First-principles data

Formula & Space group & Case & Functional & Remark & Result \\
\hline
structural model 2 of SiO2 on (001)-oriented Si & - & O atom (bonded to 2 Si at 1.60 to 1.74 Å with an angle of 120°; 2.3 Å from the defect's centre; 0.6 Å into the amorphous SiO2 from the interface) at interstitial H (charge -1; at the interface) in a stack & r2SCAN ΔSCF on HSE06 geometries & atoms' shifts narrowly missed their lab check; one small model of the interface & core-level shift (CLS) of O 1s from its mean binding energy inside the pristine (defect-free) amorphous SiO2 -2.16 eV \\
gaseous LaCl3(PH3) & - & name: trichloro(phosphine)lanthanum & binary-encounter-Bethe (BEB) theory on Hartree-Fock orbitals with an ωB97M-V threshold & not checked against measurements; Hartree-Fock's electronic state may differ from DFT's & electron-impact TICS at 100 eV 18.2 Å²; electron-impact TICS at 200 eV 13.9 Å²; electron-impact TICS at 500 eV 7.88 Å²; electron-impact TICS at 1000 eV 4.71 Å² \\
rutile TiO2 & P42/mnm & Al on Ti's site & DD-RSH-CAM & this charge state isn't settled & distance between Al and its nearest neighbor O in the +1 charge state 1.81 Å; off-center distance of the Al dopant, charge state +1 0.25 Å; distance between Al and its nearest neighbor O in the 0 charge state 1.86 Å; off-center distance of the Al dopant, charge state 0 0.08 Å; distance between Al and its nearest neighbor O in the -1 charge state 1.92 Å; off-center distance of the Al dopant, charge state -1 0.00 Å \\
single Ag adatom on Si(100)-(2×1):Cl (1 Cl per Si dimer atom) & - & - & HSE06+D3(BJ)//r2SCAN+rVV10 & the same calculation in r2SCAN+rVV10 missed its lab check on metal adatoms; may depend on the cell and k-mesh & atomic adsorption energy with respect to the isolated atom (negative means binding) -1.372 eV \\
Co(0001) whose terrace holds 4.8 F atoms per nm² & - & etch step *CoF + *F → CoF2(g) (the Co is an adatom, and takes F from the terrace), surface unit cell of 0.84 nm² & rev-vdW-DF2//r2SCAN+rVV10 & not checked against measurements & activation energy from the initial state 0.28 eV; reverse reaction barrier with the products still adsorbed 0.41 eV \\
OH-covered a-InGaZnO4 with 6.9 OH nm⁻² & - & reaction O-Ga(NMe2)2* + H2O → O-Ga(NMe2)(OH)* + HNMe2 (co-reactant's ligand exchange; following O-H* + Ga(NMe2)3 → O-Ga(NMe2)2* + HNMe2; the grafted Ga is bonded to one O and one OH of the surface), surface cell area 1.16 nm² & transition-state theory on r2SCAN+rVV10 & this method missed its lab check on barriers; a higher saddle may lie on the way; a lower path may exist; one patch of a glass that a learned potential made & log10 of the gas-surface reaction rate in s⁻¹ per free site at a reactant gas pressure of 1 Torr and 100 °C 2.8; log10 of the gas-surface reaction rate in s⁻¹ per free site at a reactant gas pressure of 1 Torr and 200 °C 2.8; log10 of the gas-surface reaction rate in s⁻¹ per free site at a reactant gas pressure of 1 Torr and 300 °C 2.8; log10 of the gas-surface reaction rate in s⁻¹ per free site at a reactant gas pressure of 1 Torr and 400 °C 2.8; log10(k/s⁻¹) from the adsorbed state at 100 °C 4.9; log10(k/s⁻¹) from the adsorbed state at 200 °C 6.6 \\
amorphous In-Ga-Zn oxide (In:Ga:Zn = 2:3:1) & - & In atom (neighbours O at 2.11, 2.12, 2.14, 2.17 and 2.27 Å; nearest metal Ga at 3.04 Å; 2.3 Å from the defect) at an O vacancy (charge +1; the missing O was bonded to 1 In, 2 Ga and 1 Zn; nearest metals Ga at 1.8 Å, Ga at 2.3 Å, In at 2.3 Å, Zn at 2.8 Å and Ga at 3.4 Å) & r²SCAN & a learned potential made the glass; this form is never the stable one in HSE06 & s-projected atomic spin population (PAW sphere) 0.023 electrons; p-orbital spin population in the atom's PAW sphere 0.026 electrons; net spin of d character in the atom's projector augmented-wave sphere 0.011 electrons \\
uncovered Ag(111) substrate & - & recoil ejection of Ag from the surface, kick along the outward normal to the Ag atom, which has 9 Ag-Ag bonds to the surface and is outermost, 0.86 nm² cell at 0 K & RPBE on r2SCAN geometries & the same calculation in r2SCAN missed its lab check on differences between elements' cohesive energies & ΔE for removal of neutral Ag to infinity (all atoms frozen) 2.31 eV \\
gas-phase dissociation SiMe3(O2CH) → SiMe3 + O2CH & - & - & r2SCAN-D4//ωB97X-D3(BJ) & not checked against measurements & D_0 4.94 eV \\
aqueous cleavage of the Ga-O bond of Ga(OH)2(H2O)-OZn(OH)(H2O)2 (a cluster model of an oxide of In, Ga, Zn or Sn, such as IGZO or ITO) by F⁻ & - & microsolvated by 3 extra waters, 1 mol/L etchant, metal binds the entering ligand first & ωB97M-V/SMD//B3LYP-D4 & this method missed its lab check; the metal has fewer neighbors than in many solids, so may react far more easily than its film; the metal may hold too few waters; ωB97M-V's barriers on metals are below measured ones; forms with a further bridge, which can be much lower, were left out & ΔG‡ component at 25 °C from the electronic energy in vacuum -175.0 kJ mol⁻¹; ΔΔG‡_solv (continuum model, 25 °C) 124.8 kJ mol⁻¹; vibrational zero-point term in the activation Gibbs energy at T = 25 °C 13.3 kJ mol⁻¹; finite-temperature enthalpy correction to the Gibbs free energy barrier (without ZPVE) at 25 °C -6.2 kJ mol⁻¹; −TΔ‡S (25 °C) 70.9 kJ mol⁻¹ \\
silylation channel of the gas-phase Nb(CH3)3Cl2 + SiH4 reaction leading to Nb(SiH3)(CH3)3Cl + HCl & - & - & transition-state theory with Eckart tunneling on r2SCAN-D4//ωB97X-D3(BJ) & not checked against measurements & base-10 logarithm of the limiting high-pressure rate constant k∞ in cm³ molecule⁻¹ s⁻¹ at 100 °C -37.0; base-10 logarithm of the limiting high-pressure rate constant k∞ in cm³ molecule⁻¹ s⁻¹ at 200 °C -31.8; base-10 logarithm of the limiting high-pressure rate constant k∞ in cm³ molecule⁻¹ s⁻¹ at 300 °C -28.4; base-10 logarithm of the limiting high-pressure rate constant k∞ in cm³ molecule⁻¹ s⁻¹ at 400 °C -25.9 \\
elementary step MoO(OH)Br2* + * → MoO2Br2* + H* on Mo(110) & - & - & optB88-vdW//rev-vdW-DF2 & the same calculation in rev-vdW-DF2 missed its lab check & intrinsic activation energy of the surface step, from the adsorbed reactant 0.55 eV \\